Computed values

amorphous oxide with a metal composition of In:Ga:Zn = 2:1:1, In atom (with a share of the trapped electrons; neighbours O at 2.17, 2.21, 2.25 and 2.44 Å; nearest metal Ga at 3.18 Å; 4.09 Å from the defect) at interstitial H (charge -1; as a hydroxyl; nearest metals Ga at 2.2 Å, Zn at 2.3 Å, In at 2.4 Å, In at 3.0 Å and In at 3.0 Å); DFT (r2SCAN) (remark: not checked against measurements; a learned potential made the glass; it may ionize in a larger cell; metals trap two of the electrons, and in HSE06 such forms are almost never as stable as charge +1; without the cell's charged background, about 0.2 eV higher per unit of positive charge; with the core hole its sign may differ); initial-state In 1s binding-energy shift (relative to its element's mean in the defect-free film): 0.17 eV; initial-state In 1s binding-energy shift (relative to the same atom without the defect): -0.26 eV
non-crystalline In-Zn oxide of metal composition In:Zn = 5:1, In atom (neighbours O at 2.15, 2.17, 2.21, 2.25 and 2.30 Å; H at 1.88 Å; nearest metal In at 3.07 Å; 1.88 Å from the defect) at an O vacancy holding one H (charge +1; as H on metal; the missing O was bonded to 3 In; nearest metals In at 1.9 Å, In at 2.0 Å, In at 2.1 Å, Zn at 3.5 Å and In at 3.5 Å); DFT (r2SCAN) (remark: not checked against measurements; a learned potential made the glass; without the cell's charged background, about 0.2 eV higher per unit of positive charge; with the core hole its sign may differ); initial-state In 1s binding-energy shift (relative to its element's mean in the defect-free film): 0.37 eV; initial-state In 1s binding-energy shift (relative to the same atom without the defect): -0.01 eV
non-crystalline In-Ga oxide of metal composition In:Ga = 1:1, In atom (bonded to 5 O; 2.67 Å from the defect) at an O vacancy holding one H (charge -1; as H on metal; the missing O was bonded to 2 In and 2 Ga; nearest metals Ga at 2.3 Å, In at 2.3 Å, Ga at 2.5 Å, In at 2.7 Å and Ga at 2.8 Å); DFT (r2SCAN) (remark: not checked against measurements; a learned potential made the glass; it may ionize in a larger cell; metals trap two of the electrons, and in HSE06 such forms are almost never as stable as charge +1; without the cell's charged background, about 0.2 eV higher per unit of positive charge; with the core hole its sign may differ); initial-state In 1s binding-energy shift (relative to its element's mean in the defect-free film): -0.13 eV; initial-state In 1s binding-energy shift (relative to the same atom without the defect): -0.04 eV
non-crystalline In-Zn oxide of metal composition In:Zn = 1:2, In atom (bonded to 5 O; 3.31 Å from the defect) at interstitial H (charge -1; as a hydroxyl; nearest metals In at 2.5 Å, In at 2.6 Å, In at 2.8 Å, In at 2.9 Å and In at 3.3 Å); DFT (r2SCAN) (remark: not checked against measurements; a learned potential made the glass; metals trap two of the electrons, and in HSE06 such forms are almost never as stable as charge +1; includes a lasting rearrangement of the glass; without the cell's charged background, about 0.2 eV higher per unit of positive charge; with the core hole its sign may differ); initial-state In 1s binding-energy shift (relative to its element's mean in the defect-free film): 0.22 eV; initial-state In 1s binding-energy shift (relative to the same atom without the defect): 0.13 eV
amorphous In-Ga-Zn oxide (In:Ga:Zn = 1:3:2), In atom (bonded to 5 O; 3.59 Å from the defect) at interstitial H (charge -1; as a hydroxyl; nearest metals Ga at 2.4 Å, Zn at 2.4 Å, In at 2.7 Å, Ga at 3.0 Å and Ga at 3.0 Å); DFT (r2SCAN) (remark: not checked against measurements; a learned potential made the glass; metals trap two of the electrons, and in HSE06 such forms are almost never as stable as charge +1; without the cell's charged background, about 0.2 eV higher per unit of positive charge; with the core hole its sign may differ); initial-state In 1s binding-energy shift (relative to its element's mean in the defect-free film): 0.35 eV; initial-state In 1s binding-energy shift (relative to the same atom without the defect): 0.01 eV
non-crystalline In-Zn oxide of metal composition In:Zn = 2:1, In atom (with a share of the trapped electrons; neighbours O at 2.12, 2.15, 2.28 and 2.56 Å; nearest metal In at 2.97 Å; 4.5 Å from the defect) at interstitial H (charge -1; as a hydroxyl; nearest metals Zn at 2.5 Å, Zn at 2.6 Å, In at 2.7 Å, In at 2.8 Å and In at 2.9 Å); DFT (r2SCAN) (remark: not checked against measurements; a learned potential made the glass; metals trap two of the electrons, and in HSE06 such forms are almost never as stable as charge +1; includes a lasting rearrangement of the glass; without the cell's charged background, about 0.2 eV higher per unit of positive charge; with the core hole its sign may differ); initial-state In 1s binding-energy shift (relative to its element's mean in the defect-free film): 0.67 eV; initial-state In 1s binding-energy shift (relative to the same atom without the defect): 0.23 eV
amorphous In-Ga-Zn oxide (In:Ga:Zn = 2:3:1), In atom (bonded to 6 O; 3.92 Å from the defect) at interstitial H (charge +1; as a hydroxyl; nearest metals Ga at 2.4 Å, Ga at 2.6 Å, In at 2.7 Å, Ga at 2.8 Å and Ga at 3.0 Å); DFT (r2SCAN) (remark: not checked against measurements; a learned potential made the glass; without the cell's charged background, about 0.2 eV higher per unit of positive charge; with the core hole its sign may differ); initial-state In 1s binding-energy shift (relative to its element's mean in the defect-free film): 0.33 eV; initial-state In 1s binding-energy shift (relative to the same atom without the defect): -0.17 eV
amorphous oxide with a metal composition of In:Ga:Zn = 10:1:1, In atom (with a share of the trapped electrons; neighbours O at 2.14, 2.15 and 2.26 Å; nearest metal In at 2.85 Å; 2.05 Å from the defect) at an O vacancy (charge 0; the missing O was bonded to 3 In and 1 Zn; nearest metals In at 2.1 Å, In at 2.1 Å, Zn at 2.6 Å, In at 2.9 Å and Zn at 3.7 Å); DFT (r2SCAN) (remark: not checked against measurements; a learned potential made the glass; with the core hole its sign may differ); initial-state In 1s binding-energy shift (relative to its element's mean in the defect-free film): 0.60 eV; initial-state In 1s binding-energy shift (relative to the same atom without the defect): -0.05 eV
amorphous oxide with a metal composition of In:Ga:Zn = 2:1:3, In atom (bonded to 5 O; to 6 O without the defect; 2.47 Å from the defect) at an O vacancy (charge +2; the missing O was bonded to 3 In and 1 Ga; nearest metals In at 2.2 Å, In at 2.3 Å, In at 2.5 Å, Ga at 2.6 Å and Ga at 3.1 Å); DFT (r2SCAN) (remark: not checked against measurements; a learned potential made the glass; without the cell's charged background, about 0.2 eV higher per unit of positive charge; with the core hole its sign may differ); initial-state In 1s binding-energy shift (relative to its element's mean in the defect-free film): -0.31 eV; initial-state In 1s binding-energy shift (relative to the same atom without the defect): -0.12 eV
non-crystalline In-Ga oxide of metal composition In:Ga = 1:2, In atom (bonded to 5 O; to 6 O without the defect; 2.58 Å from the defect) at an O vacancy (charge 0; the missing O was bonded to 2 In and 2 Ga; nearest metals In at 1.8 Å, Ga at 2.1 Å, Ga at 2.1 Å, In at 2.6 Å and Ga at 3.3 Å); DFT (r2SCAN) (remark: not checked against measurements; a learned potential made the glass; with the core hole its sign may differ); initial-state In 1s binding-energy shift (relative to its element's mean in the defect-free film): 0.18 eV; initial-state In 1s binding-energy shift (relative to the same atom without the defect): 0.36 eV
amorphous oxide with a metal composition of In:Ga:Zn = 3:2:1, In atom (neighbours O at 2.10, 2.13, 2.14 and 2.34 Å; H at 1.77 Å; nearest metal Zn at 2.93 Å; 1.77 Å from the defect) at an O vacancy holding one H (charge -1; as H on metal; the missing O was bonded to 2 In, 1 Ga and 1 Zn; nearest metals Ga at 1.6 Å, In at 2.1 Å, In at 2.2 Å, Zn at 2.9 Å and Zn at 3.0 Å); DFT (r2SCAN) (remark: not checked against measurements; a learned potential made the glass; it may ionize in a larger cell; metals trap two of the electrons, and in HSE06 such forms are almost never as stable as charge +1; without the cell's charged background, about 0.2 eV higher per unit of positive charge; with the core hole its sign may differ); initial-state In 1s binding-energy shift (relative to its element's mean in the defect-free film): -0.18 eV; initial-state In 1s binding-energy shift (relative to the same atom without the defect): -0.12 eV
amorphous In-Ga oxide (In:Ga = 2:1), In atom (bonded to 6 O; 3.51 Å from the defect) at an O vacancy holding one H (charge -1; as H on metal; the missing O was bonded to 2 In and 1 Ga; nearest metals Ga at 1.9 Å, In at 2.1 Å, In at 2.3 Å, In at 3.2 Å and Ga at 3.3 Å); DFT (r2SCAN) (remark: not checked against measurements; a learned potential made the glass; metals trap two of the electrons, and in HSE06 such forms are almost never as stable as charge +1; without the cell's charged background, about 0.2 eV higher per unit of positive charge; with the core hole its sign may differ); initial-state In 1s binding-energy shift (relative to its element's mean in the defect-free film): -0.21 eV; initial-state In 1s binding-energy shift (relative to the same atom without the defect): -0.08 eV
amorphous oxide with a metal composition of In:Ga:Zn = 3:1:1, In atom (neighbours O at 2.02, 2.05, 2.07 and 2.16 Å; nearest metal Zn at 2.84 Å; 2.59 Å from the defect) at an O vacancy (charge +2; the missing O was bonded to 3 In and 1 Zn; nearest metals In at 2.5 Å, In at 2.6 Å, Zn at 2.7 Å, In at 2.9 Å and In at 3.4 Å); DFT (r2SCAN) (remark: not checked against measurements; a learned potential made the glass; without the cell's charged background, about 0.2 eV higher per unit of positive charge; with the core hole its sign may differ); initial-state In 1s binding-energy shift (relative to its element's mean in the defect-free film): 0.58 eV; initial-state In 1s binding-energy shift (relative to the same atom without the defect): 0.68 eV
amorphous In$_2$O$_3$, In atom (bonded to 5 O and 1 H; to 6 O without the defect; 2.13 Å from the defect) at an O vacancy holding two H (charge +2; as one H on metal and a hydroxyl; the missing O was bonded to 4 In; nearest metals In at 2.0 Å, In at 2.3 Å, In at 2.4 Å, In at 2.9 Å and In at 4.0 Å); DFT (r2SCAN) (remark: not checked against measurements; a learned potential made the glass; without the cell's charged background, about 0.2 eV higher per unit of positive charge; with the core hole its sign may differ); initial-state In 1s binding-energy shift (relative to its element's mean in the defect-free film): 0.37 eV; initial-state In 1s binding-energy shift (relative to the same atom without the defect): 0.30 eV
amorphous In-Ga-Zn oxide (In:Ga:Zn = 3:1:2), In atom (bonded to 5 O; 3.99 Å from the defect) at interstitial H (charge +1; as a hydroxyl; nearest metals Zn at 2.3 Å, Zn at 2.5 Å, Zn at 2.8 Å, Ga at 3.1 Å and Zn at 3.1 Å); DFT (r2SCAN) (remark: not checked against measurements; a learned potential made the glass; without the cell's charged background, about 0.2 eV higher per unit of positive charge; with the core hole its sign may differ); initial-state In 1s binding-energy shift (relative to its element's mean in the defect-free film): -0.05 eV; initial-state In 1s binding-energy shift (relative to the same atom without the defect): 0.10 eV
amorphous InGaZnO4 (cooled at 3 K/ps), In atom (bonded to 5 O and 1 H; to 6 O without the defect; 1.94 Å from the defect) at an O vacancy holding one H (charge +1; as H on metal; the missing O was bonded to 2 In and 2 Zn; nearest metals Zn at 1.9 Å, In at 2.0 Å, Zn at 2.3 Å, In at 2.4 Å and Ga at 3.4 Å); DFT (r2SCAN) (remark: not checked against measurements; a learned potential made the glass; without the cell's charged background, about 0.2 eV higher per unit of positive charge; with the core hole its sign may differ); initial-state In 1s binding-energy shift (relative to its element's mean in the defect-free film): 0.72 eV; initial-state In 1s binding-energy shift (relative to the same atom without the defect): 0.39 eV
non-crystalline In-Zn oxide of metal composition In:Zn = 1:5, In atom (bonded to 6 O; 2.88 Å from the defect) at interstitial H (charge +1; as a hydroxyl; nearest metals Zn at 2.4 Å, Zn at 2.4 Å, Zn at 2.5 Å, Zn at 2.8 Å and Zn at 2.8 Å); DFT (r2SCAN) (remark: not checked against measurements; a learned potential made the glass; without the cell's charged background, about 0.2 eV higher per unit of positive charge; with the core hole its sign may differ); initial-state In 1s binding-energy shift (relative to its element's mean in the defect-free film): -0.03 eV; initial-state In 1s binding-energy shift (relative to the same atom without the defect): 0.34 eV
non-crystalline In-Zn oxide of metal composition In:Zn = 1:1, In atom (bonded to 6 O; 3.34 Å from the defect) at interstitial H (charge -1; as a hydroxyl; nearest metals In at 2.5 Å, In at 2.5 Å, In at 2.7 Å, Zn at 2.8 Å and In at 2.9 Å); DFT (r2SCAN) (remark: not checked against measurements; a learned potential made the glass; it may ionize in a larger cell; metals trap two of the electrons, and in HSE06 such forms are almost never as stable as charge +1; without the cell's charged background, about 0.2 eV higher per unit of positive charge; with the core hole its sign may differ); initial-state In 1s binding-energy shift (relative to its element's mean in the defect-free film): -0.16 eV; initial-state In 1s binding-energy shift (relative to the same atom without the defect): -0.14 eV
amorphous In-Ga-Zn oxide (In:Ga:Zn = 4:1:1), In atom (bonded to 5 O; 3.91 Å from the defect) at interstitial H (charge +1; as a hydroxyl; nearest metals Ga at 2.7 Å, In at 2.7 Å, In at 2.8 Å, In at 2.9 Å and In at 3.0 Å); DFT (r2SCAN) (remark: not checked against measurements; a learned potential made the glass; includes a lasting rearrangement of the glass; without the cell's charged background, about 0.2 eV higher per unit of positive charge; with the core hole its sign may differ); initial-state In 1s binding-energy shift (relative to its element's mean in the defect-free film): 0.02 eV; initial-state In 1s binding-energy shift (relative to the same atom without the defect): 0.02 eV
amorphous In-Ga oxide (In:Ga = 1:5), In atom (bonded to 6 O; 3.96 Å from the defect) at an O vacancy (charge 0; the missing O was bonded to 3 Ga; nearest metals Ga at 1.9 Å, Ga at 2.2 Å, Ga at 2.4 Å, Ga at 2.6 Å and Ga at 3.9 Å); DFT (r2SCAN) (remark: not checked against measurements; a learned potential made the glass; with the core hole its sign may differ); initial-state In 1s binding-energy shift (relative to its element's mean in the defect-free film): -0.45 eV; initial-state In 1s binding-energy shift (relative to the same atom without the defect): 0.21 eV